First-principles data

rhombohedral Hf1 O56 V16 Zr7 (space group R$\bar{3}$, no. 148) | HSE06 hybrid DFT | theoretical band gap: 4.06 eV
monoclinic Al1 In7 O28 Si8 (space group C2, no. 5) | r2SCANh | theoretical band gap: 4.67 eV
cubic Cr3 Ge1 (space group Pm$\bar{3}$n, no. 223) | r2SCAN meta-GGA | theoretical band gap: 0.00 eV; vs lab value: band gap = 0 eV (A15, a metal, no gap)
Cd3BeSe4 (space group P-43m) | G0W0 with spin-orbit coupling | theoretical band gap: 2.26 eV
rhombohedral K3 Rb3 Se13 Sn3 Zn4 (space group R3m, no. 160) | HSE06 hybrid DFT | theoretical band gap: 2.34 eV; vs lab value: K3 Rb3 Se13 Sn3 Zn4 (trigonal): band gap = 2.6 eV (single crystal)
rhombohedral Al2 Ca3 O6 (space group R3, no. 146) | HSE06 hybrid DFT | theoretical band gap: 5.14 eV
tetragonal N2 Na1 Ta1 (space group I$\bar{4}$2d, no. 122) | r2SCAN meta-GGA | theoretical band gap: 3.12 eV
tetragonal N2 Zn1 Zr1 (space group I4$_1$/amd, no. 141) | r2SCAN+rVV10 | theoretical band gap: 1.08 eV
CoIr3 (space group P4/mmm) | r2SCAN meta-GGA | theoretical band gap: 0.00 eV
double perovskite Ba2MgUO6 | HSE06 hybrid DFT | theoretical band gap: 3.94 eV
Ga7Sn8WF40 (space group P-1) | HSE06 hybrid DFT | theoretical band gap: 2.40 eV
orthorhombic Mg7 O48 Sb1 Ta16 (space group Fmmm, no. 69) | HSE06 hybrid DFT | theoretical band gap: 0.00 eV
triclinic Hf15 O32 Re1 (space group P1, no. 1) | HSE06 hybrid DFT | theoretical band gap: 1.98 eV
rhombohedral Cd1 Hg1 Se1 Te1 (space group R3m, no. 160) | HSE06+D3 | theoretical band gap: 0.48 eV
monoclinic Au1 Cl4 K5 (space group C2/m, no. 12) | HSE06 hybrid DFT | theoretical band gap: 3.97 eV
Pr2CoN3 (space group Immm) | r2SCAN+rVV10 (remark: 4f levels left out) | theoretical band gap: 0.00 eV